compound & space group & case & method & remark & result \\
\hline
Co2(CO)6(HC≡CtBu) adsorbed on the clean Cu(111) surface & - & coverage 0.67 per nm², intact & r²SCAN+rVV10 & partly dissociated, with a bond stretched by over 18% & surface deformation energy 0.23 eV \\
GaF3(01-12) at its sixfold site & - & reaction Ga* + F* + HNMe2(g) → Ga(NMe2)* + HF(g) at a top Ga atom (originally bonded to 6 F), 2.01 nm² cell & ωB97M-V//r²SCAN+rVV10 & not checked against measurements; a state may be metastable & reaction energy of ligand uptake 0.15 eV \\
freestanding Hf$_{0.5}$Zr$_{0.5}$O$_{2}$ membrane with (001) faces and 6 cation layers, derived from the tetragonal P42/nmc polymorph & - & indexed on a 3.6 × 3.6 × 5.2 Å cell, Hf and Zr in alternate planes, at +1.5% biaxial strain, bare & HSE06 on r²SCAN+rVV10 geometries & not checked against measurements; it may have no barrier to the lower form; only metastable; the k-mesh can miss a band edge & IP (average of both sides) 8.23 eV; electron affinity χ (two-surface average) 2.79 eV; computed E$_{g}$ (counting any surface states) 5.43 eV \\
Y diffusion along the coincidence interface of Rh(111) with Al-terminated α-Al$_{2}$O$_{3}$(0001) & - & matched at 3:1 surface cells, rotated by 30°, Al2O3 strained by -2.2% and -2.2% & RPBE & the same calculation in r2SCAN missed its lab check; an idealized interface; the cell's two interfaces act on each other across the thin layer & E$_{a}$ along [$\bar{1}$01], with any defect formation energy included 2.03 eV; E$_{a}$ along [1$\bar{2}$1], with any defect formation energy included 2.03 eV; activation energy in the easiest direction minus the bulk value -0.87 eV; lowest grain-boundary diffusion activation energy relative to bulk, including the segregation energy -2.93 eV \\
TiSi$_{2}$(C54)(001), rearranged from the bare surface, at 15.3 adsorbed N per nm² & - & 1.57 nm² cell & r²SCAN+rVV10 & a rebuilt layer, which a real surface needn't reach & work function 4.40 eV; ΔΦ relative to the unmodified surface -0.10 eV \\
otherwise bare GaN(10$\bar{1}$0) surface with one In in the nearest same-type top site not bonded to the site & - & reaction NH3(g) + CH3* → NH2* + CH4(g) (exchange with a surface group; the molecule's H atom bonds to the surface group's C atom, and the rest of the molecule stays on the surface) at a surface Ga atom, a neighbouring N bears H, 1.32 nm² cell & transition-state theory on ωB97M-V//r²SCAN+rVV10 & not checked against measurements; a higher saddle may lie on the way; the barrier may be largely the molecule's release from another site; the saddle may be that of another motion & base-10 logarithm of the per-site rate (s⁻¹, per free site) of barrier crossing from the gas at 1 Torr and 700 °C 3.4; base-10 logarithm of the per-site rate (s⁻¹, per free site) of barrier crossing from the gas at 1 Torr and 900 °C 3.4; base-10 logarithm of the per-site rate (s⁻¹, per free site) of barrier crossing from the gas at 1 Torr and 1100 °C 3.5; log10 of the rate constant in s⁻¹ from the adsorbed state at 700 °C 7.0; log10 of the rate constant in s⁻¹ from the adsorbed state at 900 °C 8.3; log10 of the rate constant in s⁻¹ from the adsorbed state at 1100 °C 9.2 \\
clean TiN(100) slab & - & F atom (bonded to Ti, and to Ti of the surface; one of 4 alike) of intact adsorbed TiF4, coverage 0.86 per nm² & r²SCAN+rVV10 & - & r(F-Ti) 1.94 Å; adsorbate–surface F–Ti bond length 2.11 Å; vertical position with respect to the top non-H surface atom prior to adsorption 2.0 Å \\
tetragonal RuO$_{2}$ & P4$_{2}$/mnm & carbon at an interstitial site (C$_\text{i}$), under 1 bar each of CH4 and H2, if no compound forms & PBEsol on rescaled r²SCAN geometries & not checked against measurements; run without spin, though r2SCAN would give the crystal moments & log₁₀ c$_{eq}$ (dissolved C atoms per host atom, T = 100 °C) -48.6; log₁₀ c$_{eq}$ (dissolved C atoms per host atom, T = 400 °C) -24.7; log₁₀ c$_{eq}$ (dissolved C atoms per host atom, T = 800 °C) -13.4 \\